DFT results

Ag8Hg3RhGe4Te8S8 [P1] was studied in r²SCAN, where its shear modulus G equals 14 GPa and its modulus of elasticity equals 39 GPa.
Within r²SCAN, the (011) surface of CuHg2Te3 [Imm2] is found to have a surface energy per unit area of 0.23 J m⁻².
Within r²SCAN+rVV10, Li3ScO3 [R-3] is found to have a mass per unit volume of 2.84 g cm⁻³, an energy relative to the most stable decomposition products of 51 meV per atom and a cohesive energy per atom of 5.20 eV per atom.
Within the study of a defect (r²SCAN, against HSE06's band edges), a Sn dopant on a P site (Sn_P) in ordered In0.25Al0.75P [P-43m, #215] is found to have a mid-gap defect formation energy in the most favourable chemical-potential limit of 2.27 eV.
Within HSE, EuCe2BaO6 [Pmn2_1, #31] (remark: the magnetic order is undecided) is found to have a magnetic moment per atom of 0.70 Bohr magnetons per atom.
The (101) surface of Cd2ZnO3 [Imm2] was studied in r²SCAN, where its surface energy per unit area equals 1.17 J m⁻².
ZrHf5N3 [C2/m, #12] was studied in HSE, where its calculated Eg equals 0.00 eV.
tetragonal SiS2 [I-42d, #122] was studied in B3LYP, where its calculated Eg equals 4.82 eV.